MACE-MPA-0 (machine-learned potential) predicts that tetragonal WPt6Sn (space group P4/mmm) has a bulk modulus of 213 GPa.
SG4 predicts that trigonal MgHg2STe2 (space group P3m1) has a bulk modulus of 43 GPa.